Computed values

the reaction MoO* → Mo* + O* on Mo(110) precovered with 7.1 C per nm² (1.12 nm² cell) was studied in rev-vdW-DF2 (remark: this method missed its lab check on clean surfaces' barriers; the layer has a lower arrangement that the search missed; the surface itself rearranges; the layer rearranges into a higher form than its reference, and a lower one may exist; the search may have missed a lower arrangement of the layer; may include a further rebuilding of the surface; only an estimate, as no saddle converged), where its energy of the transition state less that on the clean surface, both relative to the gas equals -1.28 eV.